First-principles data

Q: What does HISS give for the (101) surface of tetragonal scheelite BiVO4 [I41/a] (14.0 Å film)?
A: The ionization energy is 7.25 eV.

Q: What does DFT-HSE06 give for a S(N) center in delta′-dititanium nitride (1/10 substitution)?
A: The density of states within about 0.4 eV of the Fermi energy is 0.321 states/eV per atom.

Task: estimate the DFT-PBEsol result for trigonal Pd2AgSn2 [P-3m1].
Answer: volume per atom 19.3 Å³ per atom

Task: estimate the DFT-PBEsol result for an I(Br) center (4-fold site) in triclinic RbBr2Cl [P-1] (1/12 substitution).
Answer: energy of substitution -0.13 eV

Q: What does DFT-r2SCAN give for a La(Y) center in rhombohedral YRhH6 [R-3m] (1/8 substitution)?
A: The lattice parameter a is 4.456 Å, the unit-cell parameter c is 11.65 Å, the avg. dopant–NN distance (12 neighbors) is 2.535 Å and the relative variation of the volume per atom is 1.636 %.

Q: What does DFT-r2SCAN give for the (101) surface plane of tetragonal Nb2Rh [I4/mcm] (slab thickness = 6.0 Å)?
A: The work function Φ is 4.28 eV.

Q: What does DFT-r2SCAN give for hexagonal ScZrSe3 [P-6c2]?
A: The bulk modulus is 47 GPa.

Q: What does DFT-r2SCAN give for a Bi(Sb) center (site 3 of 3) in monoclinic Mo2Sb3 [C2/m] (1/18 substitution) (remark: doubtful: the average over energy may be far from the value at the Fermi level itself, and can even change the other way)?
A: The density of states within about 0.4 eV of the Fermi energy is 0.450 states/eV per atom.

Task: estimate the TM result for a neutral H interstitial in RhPd3Te6 [R3] (30-atom cell).
Answer: density of states within about 0.4 eV of the Fermi energy 0.523 states/eV per atom

Q: What does BEEF-vdW give for the (010) surface plane of monoclinic La2PtSn2 [C2/m] (slab thickness = 4.6 Å) (remark: doubtful: it includes the strain energy of another functional's geometry)?
A: The surface energy per unit area is 1.00 J/m2.

Q: What does DFT-HSE06 give for Mg4Sc5Ni [P4/mmm]?
A: The density of states within about 0.4 eV of the Fermi energy is 0.548 states/eV per atom.

Task: estimate the DFT-PBEsol result for the (100) surface plane of tetragonal FePd2Ni5 [I4/mmm] (slab thickness = 5.5 Å).
Answer: surface energy per unit area 2.34 J/m2

Task: estimate the WC result for the (10-10) surface of Nb2CoAl3 [P63/mmc] (8.9 Å film).
Answer: work function Φ 3.77 eV

Task: estimate the DFT-HSE06 result for the (100) surface plane of orthorhombic Zr2AlSi2 [Immm] (slab thickness = 7.7 Å).
Answer: computed energy band gap 0.00 eV

Task: estimate the MACE-MPA-0+D3(BJ) (machine-learned potential) result for rhombohedral Al2PbBr6 [R3].
Answer: enthalpy of formation -1.16 eV atom⁻¹

Q: What does PET-OMAD-S (machine-learned potential) give for the (010) surface plane of monoclinic CsAsH [C2/m] (slab thickness = 5.6 Å)?
A: The surface energy per unit area is 0.22 J/m2.

Task: estimate the PET-OMat-S (machine-learned potential) result for the (001) surface of rock-salt YS [Fm-3m] (8.2 Å film).
Answer: surface energy per unit area 0.43 J/m2

Task: estimate the DFT-PBEsol result for the (100) surface plane of tetragonal SrNiAgGe [P4/nmm] (slab thickness = 7.9 Å).
Answer: mean nearest-neighbour (NN) spacing 2.579 Å, geometric slab thickness excluding atomic radii 5.976 Å and closest atom–atom distance 2.288 Å

Task: estimate the WC result for tetragonal ordered Cs0.5K0.5HBr2 [I422].
Answer: electron band mass 0.34 m_e

Q: What does BEEF-vdW give for a sheet of RhPoBr [C2/m] (3 layers)?
A: The computed energy band gap is 0.79 eV.

Task: estimate the DFT-PBEsol result for wolframite-type MgMoO4 [P2/c].
Answer: bulk modulus 137 GPa

Q: What does OFR2 give for cubic Rh2CoAl [Fm-3m]?
A: The net magnetization is 0.72 μB/atom.

Task: estimate the revTPSS result for a sheet of Al2TeSe.
Answer: ionization energy 5.36 eV

Task: estimate the DFT-PBEsol result for the (010) surface plane of monoclinic Pt5Cu7 [C2/m] (slab thickness = 8.1 Å).
Answer: surface energy per unit area 1.94 J/m2